Simulation summary

monoclinic Ni2Zr3Sc2 (C2/m) by DFT-r2SCAN → plasma frequency ωp 2.63 eV, rms Fermi velocity ⟨v_F²⟩^(1/2) 2.24 ×10⁵ m/s, electrical resistivity times electron MFP 17.7 ×10⁻¹⁶ Ω m², lowest Drude plasma frequency 2.09 eV, max. plasma freq. 2.91 eV, product of resistivity and electron mean free path along the most favourable axis 14.7 ×10⁻¹⁶ Ω m²
hexagonal Ni6MgGe6 (P6/mmm) by DFT-r2SCAN → CIE L* 78, CIE a* -1, b* value 12, chroma (C*ab) 12